Computed values

(211) twin boundary of C11b WSi2 with an interstitial H atom, solute concentration at the boundary of 1 atom/0.85 nm²
functional: DFT-PBEsol
remark: not checked against measurements
ΔW_sep per solute atom (Rice-Wang), solute at the most stable site of either fracture surface, negative for embrittlement: -1.09 eV

clean Si(001)-2×1 with a single Sn atom immediately beneath the site, reaction SiH2Cl2(g) → SiHCl2* + H* (dissociative adsorption) at the two atoms of one dimer (bare Si and bare Si), 2.36 nm² supercell
functional: transition-state theory on HSE06-D3(BJ)//r²SCAN+rVV10
remark: r2SCAN+rVV10 missed its lab check on barriers
log10 of the rate in s⁻¹ per unoccupied site for gas-phase reactant at 1 Torr crossing the barrier at 400 °C: 3.3
log10 of the rate in s⁻¹ per unoccupied site for gas-phase reactant at 1 Torr crossing the barrier at 600 °C: 2.9
log10 of the rate in s⁻¹ per unoccupied site for gas-phase reactant at 1 Torr crossing the barrier at 800 °C: 2.7
log10 of the rate in s⁻¹ per unoccupied site for gas-phase reactant at 1 Torr crossing the barrier at 1000 °C: 2.5
log10 k_ads→TS (k in s⁻¹) at 400 °C: 10.9
log10 k_ads→TS (k in s⁻¹) at 600 °C: 11.2

SiH4 adsorption complex on clean Cu(110), not dissociated, surface concentration 0.93E14 cm-2
functional: r²SCAN+rVV10
remark: at best metastable, as a reacted form is lower in r2SCAN+rVV10
closest bonding distance of adsorbate Si to surface Cu: 2.33 Å
closest bonding distance of adsorbate H to surface Cu: 1.59 Å
largest Si-H bond length change upon adsorption: 0.217 Å

AlBr2Cl* on Al-terminated Al3Ti(110)
functional: rev-vdW-DF2
shortest interfacial Al–Ti bond, adsorbate Al to surface Ti: 2.72 Å
minimum Al(ads)-Al(surf) bond distance: 2.92 Å
shortest interfacial Br–Al bond, adsorbate Br to surface Al: 2.54 Å
shortest interfacial Cl–Al bond, adsorbate Cl to surface Al: 2.36 Å
longest Al-Br bond length in the adsorbate: 2.55 Å
d(Al–Cl) in the adsorbate: 2.38 Å